Simulation summary

AlMe2(OiPr) adsorbed on α-cristobalite SiO2(101) with 2.4 OSiMe3 and 2.4 OH per nm² (coverage 0.61 per nm², intact) was studied in r2SCAN+rVV10 (remark: distant slab atoms move, so it may depend on the cell's size; one of several forms of this termination), where its shortest bond from adsorbate Al to surface O equals 2.01 Å, its largest Δd(Al-O) on adsorption equals 0.023 Å and its largest Δd(Al-C) on adsorption equals 0.022 Å.